DFT results

Crystal & Symmetry & System & Theory & Remark & Result \\
\hline
PSYZn & - & arsenic-on-sulfur substitution (AsS) in a sheet, substituted fraction x = 1/8 & HISS & - & calculated energy separation between the highest filled and lowest empty states 1.052 eV; net spin magnetic moment per cell 1 μ_B; maximum local spin moment 0.507 μ_B \\
Cu2GeTe3 & Cm & - & rSCAN & - & near-Fermi-level density of states (DOS, window half-width ≈ 0.4 eV) 0.199 states/eV per atom \\
B2F8Mg & C2/m & 2D sheet, layer number N = 1 & HSE06+D3 & - & E_vac − E_CBM 1.88 eV \\
magnesium nickel oxide (MgNi4O8) & R-3m & - & vdW-DF2 & not the ground state & maximum local spin moment 1.560 μ_B \\
molybdenum oxide (MoO2) & - & thin (110)-oriented layer, ca. 10 Å thick & HISS & - & near-Fermi-level density of states (DOS, window half-width ≈ 0.2 eV) 0.327 states/eV per atom \\
francium sodium hydride (FrNaH2) & P4/nmm & neutral hydrogen interstitial (H_i), supercell size: 32 atoms & PBEsol+SOC & doubtful: the cell's symmetry or starting geometry may have kept it from a lower structure & net spin magnetic moment per cell 0.996 μ_B \\
ordered Mg0.5Zn0.5Se (100) & Pmn21 & 8.2 Å thick film & vdW-DF-cx & - & surface energy per unit area 0.59 J/m^2 \\
MgZrNi2 & - & (010) film, about 10 Å thick (on the ordered crystal's own axes), with Cd for the outermost Mg & DFT-PBEsol & - & calculated E_gap 0.00 eV \\
PS2Y3 (10-10) & P-3m1 & 13.5 Å thick film & DFT-r2SCAN & - & average nearest-neighbor distance ⟨d_NN⟩ 2.710 angstrom; separation of the film's two opposite outermost atomic planes 12.34 angstrom; shortest interatomic distance d_min 2.602 angstrom \\
In5N3P2 & R3m & neutral missing nitrogen atom (VN) (site 1 of 3), 30-atom host supercell, chemical potentials taken from the elemental phases & DFT (LDA) & doubtful: it includes the strain energy of another functional's geometry & energy of formation 1.97 eV \\
PbSnS2 & Pmmn & (010) surface, 11.7 Å film & WC & - & ionization energy 4.27 eV \\
V3Mo2Ru & Cmmm & - & PET-MAD-S 1.6 (machine-learned potential) & - & volume 14.0 Å³ per atom \\